the gas-phase dissociative electron attachment e⁻ + Te(tBu) → Te + tBu⁻ was studied in B2GP-PLYP-D3(BJ)//ωB97X-D3(BJ) (remark: not checked against measurements), where its thermochemical threshold at 0 K equals 2.13 eV. the gas-phase dissociative ionization e⁻ + EtOH → OEt⁺ (rearranged) + H + 2 e⁻ (parent molecule: ethanol) was studied in CCSD(T)//ωB97X-D3(BJ), where its thermochemical threshold at 0 K equals 10.74 eV. the gas-phase dissociative ionization e⁻ + Ni(CO)2(PMe3) → Ni(CO)(PMe3)⁺ + CO + 2 e⁻ was studied in B2GP-PLYP-D3(BJ)//ωB97X-D3(BJ) (remark: not checked against measurements; the double hybrid and the other functionals disagree), where its thermochemical threshold at 0 K equals 9.41 eV. Within PBE0-D3(BJ)//ωB97X-D3(BJ), the gas-phase ion-pair formation e⁻ + SiF3(SMe) → SiF2(SMe)⁺ + F⁻ + e⁻ (remark: not checked against measurements) is found to have a thermochemical threshold at 0 K of 10.98 eV.